the aqueous cleavage of the Si-O bond of Si(OH)-O at a corner of the cage Si4O6, whose other corners bear H (a cluster model of SiO2) by OH⁻ (3 further explicit waters, etchant at 1 mol/L, associative path) was studied in B3LYP-D4/C-PCM (remark: this method missed its lab check), where its Gibbs free energy at 25 °C of the upper point relative to the lower point (points taken from the ωB97M-V barrier) equals 69.4 kJ/mol.